First-principles data

formula, space group, case, theory, remark, result
rhombohedral Hg4SSeTe2, "R3m, No. 160", -, HSE06 hybrid DFT, -, V/N 31.4 Å³ per atom
Ta2TiCo9, P-3m1, "+3% biaxial strain in the (0001) plane, other dimensions held", DFT (PBEsol), without LO-TO splitting, ω_max(Γ) 268 1/cm
NaAu, Cmcm, -, vdW-DF-cx, -, calculated band-gap energy 0.00 eV
MgO2, Pa-3, -2% biaxial strain in the (001) plane, r2SCAN+rVV10, -, ΔE vs. the undeformed cell 8.290 meV/atom; direction-averaged in-plane stress σip (positive for tension) -6.898 GPa
Cu2HgGeS2Te2, Fmm2, -, HSE06 hybrid DFT, -, V/N 24.4 Å³ per atom
Ba2Mg2SeS3, Pmm2, -, HSE06+BSE, -, refractive index at λ = 589 nm from the Bethe–Salpeter equation 2.472
tetragonal AlCuS4Sn, "I-4, No. 82", -, DFT (PBEsol), -, me* 0.22 m0
rhombohedral Au3Ba2, "R-3m, No. 166", -, r2SCAN+SOC, -, V/N 31.8 Å³ per atom
tetragonal AuFeNi, "I4mm, No. 107", -, HSE06 hybrid DFT, -, elastic constant C13 89.00 GPa; elastic constant C33 167.0 GPa; elastic constant C44 54.95 GPa; maximum site-projected spin moment 3.368 μ_B; VRH Poisson's ratio 0.326; polycrystalline longitudinal sound velocity 3.976 km/s
rhombohedral BaK2MoO8W, "R3m, No. 160", -, optB86b-vdW, doubtful, me* 4.35 m0
trigonal GeSn, "P3m1, No. 156", external pressure of 3 GPa, PET-OMat-S (machine-learned potential), -, V/N 28.5 Å³ per atom
rhombohedral AlLa2O6Ru, "R-3, No. 148", -, DFT (PBEsol), -, vt (polycrystal) 2.897 km/s; Debye temperature from elastic constants 430.7 K
hexagonal Al3RuSn2Ti3, "P-62m, No. 189", -, OFR2, -, DOS within ~0.2 eV of EF 0.706 states/eV per atom
orthorhombic Cd2MgSc6Zn3, "Cmmm, No. 65", -, r2SCAN meta-GGA, -, mean interatomic distance between cadmium and its 14 nearest neighbouring atoms 3.233 Å
orthorhombic C2NbTi, "Pmm2, No. 25", in the unit cell of WNbC2, r2SCAN meta-GGA, -, mean nearest-neighbor separation 2.229 Å; average nearest-neighbor distance at the 6-coordinate Ti site 2.234 Å
rhombohedral Ge3Si2, "R-3m, No. 166", -, r2SCAN meta-GGA, -, a-axis length 3.941 Å; c 48.25 Å; density 4.207 g/cc; mean nearest-neighbor separation 2.405 Å; minimum first-shell coordination distance d_min of Ge 2.396 Å; distance from Ge to its farthest first-shell neighbor 2.447 Å
MgHf2Sn, P4/mmm, -, revTPSS, -, V/N 20.7 Å³ per atom
tetragonal AuNi, "P4/nmm, No. 129", -, HSE06 hybrid DFT, doubtful: the cell isn't fully relaxed, V/N 14.9 Å³ per atom
orthorhombic NO3Sr2Ta, "Cmcm, No. 63", -, DFT (PBEsol), -, VRH shear modulus G 74.95 GPa; Hill-averaged Young's modulus 190.3 GPa; VRH Poisson's ratio 0.270; polycrystalline longitudinal sound velocity 5.907 km/s; vt (polycrystal) 3.317 km/s
tetragonal AgC2Na, "P4/mmm, No. 123", -, r2SCAN meta-GGA, -, ΔEf 0.30 eV per atom
hexagonal Al2Rh3Y, "P6/mmm, No. 191", in the unit cell of YCu3Al2, DFT (PBEsol), -, ρλ along the c-axis 5.903 10⁻¹⁶ Ω m²
cubic Al8Cu3Ni, "Pm-3m, No. 221", -, r2SCAN meta-GGA, without LO-TO splitting, ω_max(Γ) 335 1/cm
tetragonal AlMo2, "I4/mmm, No. 139", -, DFT (PBEsol), -, ΔEf -0.15 eV per atom
tetragonal CuNiTi4, "P4/mmm, No. 123", -, r2SCAN meta-GGA, -, DOS within ~0.2 eV of EF 0.630 states/eV per atom; Drude plasma energy ħω_p averaged over directions 3.576 eV; unscreened plasma energy in the basal plane 4.019 eV; free-carrier plasma energy in the c direction 2.462 eV; ρ0λ averaged over transport directions 14.40 10⁻¹⁶ Ω m²; product of resistivity and electron mean free path in the ab plane 11.03 10⁻¹⁶ Ω m²
monoclinic AcK2LaSe4, "P2/m, No. 10", -, DFT (PBEsol), -, mh* (harmonic average over directions) 0.587 m0; VRH shear modulus G 19.55 GPa; Hill-averaged Young's modulus 48.94 GPa; VRH Poisson's ratio 0.252; polycrystalline longitudinal sound velocity 3.479 km/s
CsZnP, P63/mmc, -, SCAN, -, mh* (harmonic average over directions) 0.215 m0
hexagonal MoN, "P63/mmc, No. 194", uniaxial [0001] strain of +0.5%, r2SCAN+D3(BJ), -, DOS within ~0.2 eV of EF 0.348 states/eV per atom; ΔE vs. the undeformed cell 0.501 meV/atom; uniaxial stress (tension positive) 3.280 GPa
tetragonal MgS2Sr, "P4/mmm, No. 123", -, PET-OMAD-S (machine-learned potential), -, V/N 22.6 Å³ per atom
tetragonal GaHf4Si, "I422, No. 97", -, BEEF-vdW, -, DOS within ~0.4 eV of EF 0.818 states/eV per atom
Cu2InGaO4, P2/m, -, r2SCAN meta-GGA, -, V/N 12.3 Å³ per atom
NiAs-type CuSn, -, +1.2% equibiaxial strain in (10-10), HSE06 hybrid DFT, -, calculated band-gap energy 0.00 eV
orthorhombic AsGaO4, "C2221, No. 20", in the unit cell of GaPO4, HSE06 hybrid DFT, -, calculated min. direct gap 5.509 eV